DFT results

Calculations on an In atom (neighbours O at 2.12, 2.23, 2.25, 2.25 and 2.32 Å; H at 1.78 Å; nearest metal Zn at 3.06 Å; 1.78 Å from the defect) at interstitial H (charge -1; as H on metal; nearest metals In at 1.8 Å, In at 2.0 Å, In at 2.8 Å, In at 3.0 Å and In at 3.4 Å) in amorphous indium gallium zinc oxide with an atomic ratio of In:Ga:Zn = 3:1:2 with r2SCAN (remark: such values missed their lab check, which had only other elements; a learned potential made the glass; usually not the lowest form at this charge; includes a lasting rearrangement of the glass) yield a ¹¹⁵In C_Q of -280 MHz and an asymmetry ηQ of the quadrupole coupling tensor of 0.42.